| crystal | space group | case | theory | result |
|---|---|---|---|---|
| NbO$_5$Ta | P2$_1$/m | +1.2% [010] uniaxial strain | DFT-PBE | lattice constant a 3.862 Å; lattice constant b 7.856 Å; c 6.852 Å; density 5.892 g/cc; average distance from each atom to its closest neighbor 1.945 Å; minimum first-shell distance around O 1.885 Å |
| Ge$_3$N$_8$Si$_3$ | Pm | (001)-plane biaxial strain: +2.4% | PBE0@PBE | calculated band gap E$_g$ 4.89 eV |